Computed values

compound & system & theory & remark & result \\
\hline
the reaction RuCp2* → Ru(cyclo[CCHCHCHCH])(Cp)* + H* on Ru(0001) precovered with 7.5 NH per nm² & 1.59 nm² cell & harmonic transition-state theory on RPBE//rev-vdW-DF2 & any barrier to entering the layer is left out; may be too fast, as any rise to the separated fragments isn't counted & log10 γ (reaction probability per gas-phase collision with the surface, no blocking by the layer, 300 °C) -16.1 \\
the reaction AlH2Cl* → AlHCl* + H* on Al/Ir-terminated IrAl(110) & - & harmonic transition-state theory on RPBE//rev-vdW-DF2 & - & log10 of the reaction probability per incident gas molecule at 300 °C 0.0 \\
reaction Mo(N(CH3)2)4* → Mo(N(CH3)2)3* + N(CH3)2* on Mo(110) precovered with 9.1 NH per nm² & 1.75 nm² of surface per periodic cell & harmonic transition-state theory on optB88-vdW//rev-vdW-DF2 & the same calculation in rev-vdW-DF2 missed its lab check on clean surfaces' barriers; the barrier may be too high, as the path starts above the reactants' lowest state; the layer rearranges into a higher form than its reference, and a lower one may exist; may be too fast, as any rise to the separated fragments isn't counted & log10 γ (reaction probability per gas-phase collision with the surface, no blocking by the layer, 300 °C) -6.1 \\
reaction Cu(dmap)2* → Cu(CH3N(CH3)CH2CH(CH2)O)(dmap)* + H* on Al-terminated θ-CuAl2(001) precovered with 15.9 Al per nm² & 1.83 nm² cell, dmap: 1-dimethylamino-2-propoxide & harmonic transition-state theory on rev-vdW-DF2 & this method missed its lab check on clean surfaces' barriers; the surface itself rearranges; only an estimate, as no saddle converged; may be too fast, as any rise to the separated fragments isn't counted & log10 of the reaction probability per incident gas molecule at 300 °C 0.0 \\
H transfer to the surface (H$_2$O* → OH* + H*) on the Si-terminated CoSi$_2$(111) slab with a preadsorbed O layer of 10.8 atoms nm⁻² & 1.12 nm² of surface per periodic cell & harmonic transition-state theory on rev-vdW-DF2 & this method missed its lab check on clean surfaces' barriers; the layer has a lower arrangement that the search missed; the barrier may be too high, as the path starts above the reactants' lowest state; the surface itself rearranges; counts from the reactant's rearranged layer; the top may be too high, as its layer is in a higher form than the reactant's; may include a further rebuilding of the surface; may be too fast, as any rise to the separated fragments isn't counted & log10 γ (reaction probability per gas-phase collision with the surface, no blocking by the layer, 300 °C) -9.9 \\
the reaction Ti(N(CH3)2)4* → Ti(N(CH3)2)3* + N(CH3)2* on Si-terminated C54-TiSi2(111) precovered with 17.6 Ti per nm² & 1.82 nm² cell & harmonic transition-state theory on rev-vdW-DF2 & this method missed its lab check on clean surfaces' barriers; the barrier may be too high, as the path starts above the reactants' lowest state; the program warned about an electronic state; may be too fast, as any rise to the separated fragments isn't counted & log10 of the reaction probability per incident gas molecule at 300 °C 0.0 \\
dissociation of adsorbed HCOOH into adsorbed COOH and H on CO-precovered Rh(111) (6.0 CO per nm²) & 1.01 nm² of surface per periodic cell & harmonic transition-state theory on RPBE//rev-vdW-DF2 & any barrier to entering the layer is left out & log10 γ (reaction probability per gas-phase collision with the surface, no blocking by the layer, 300 °C) -9.1 \\
CO$_2$* → CO* + O* on the Si-terminated NbSi$_2$(10-12) surface & - & harmonic transition-state theory on RPBE//rev-vdW-DF2 & - & log10 of the reaction probability per incident gas molecule at 300 °C -8.0 \\
HCl* → Cl* + H* on Cl-precovered Ir(111) (6.8 Cl atoms/nm²) & 1.03 nm² of surface per periodic cell & harmonic transition-state theory on rev-vdW-DF2 & this method missed its lab check on clean surfaces' barriers; any barrier to entering the layer is left out & log10 γ (reaction probability per gas-phase collision with the surface, no blocking by the layer, 300 °C) -0.3 \\
reaction Si3H8* → SiH3SiHSiH3* + H* on Ru/Si-terminated CsCl-type RuSi(110) precovered with 1.2 dmbd per nm² & 1.7 nm² cell, dmbd: 2,3-dimethylbutadiene & harmonic transition-state theory on r2SCAN+rVV10//rev-vdW-DF2 & the same calculation in rev-vdW-DF2 missed its lab check on clean surfaces' barriers; the surface itself rearranges & log10 γ (reaction probability per gas-phase collision with the surface, no blocking by the layer, 300 °C) 0.0 \\
reaction Al(iPr-amd)Cl2* → Al(iPr-amd)Cl* + Cl* on Al/Co-terminated CoAl(110) & iPr-amd: N,N'-diisopropylacetamidinate & harmonic transition-state theory on rev-vdW-DF2 & this method missed its lab check on barriers & log10 of the reaction probability per incident gas molecule at 300 °C 0.0 \\
H loss from adsorbed AlH(CH$_3$)$_2$ to give Al(CH$_3$)$_2$* and H* on Al/Sc-terminated Al$_3$Sc(111) with 16.4 atoms/nm² of predeposited Al & 1.16 nm² of surface per periodic cell & harmonic transition-state theory on RPBE//rev-vdW-DF2 & the barrier may be too high, as the path starts above the reactants' lowest state; counts from the reactant's rearranged layer & log10 of the reaction probability per incident gas molecule at 300 °C -0.1 \\
reaction Ni(CH2CHCH2)(Cp)* → Ni(Cp)* + CH2CHCH2* on Al/Ni-terminated NiAl(110) precovered with 2.1 CH2CHCH2 per nm² & 0.94 nm² of surface per periodic cell & harmonic transition-state theory on RPBE//rev-vdW-DF2 & DFT didn't follow the whole path; may be too fast, as any rise to the separated fragments isn't counted & log10 γ (reaction probability per gas-phase collision with the surface, no blocking by the layer, 300 °C) -20.7 \\
elementary step Si$_2$H$_6$* → SiH$_3$SiH$_2$* + H* on Si-terminated MoSi$_2$(10-11) (hexagonal phase) & - & harmonic transition-state theory on RPBE//rev-vdW-DF2 & the saddle is mainly another motion than the bond's breaking & log10 of the reaction probability per incident gas molecule at 300 °C -8.3 \\
reaction cyclo[CH$_2$CH$_2$CH$_2$CHCH]* → cyclo[CH$_2$CH$_2$CHCHCH]* + H* on Al-terminated Al$_3$Ti(110) & - & harmonic transition-state theory on RPBE//rev-vdW-DF2 & - & log10 of the reaction probability per incident gas molecule at 300 °C -16.0 \\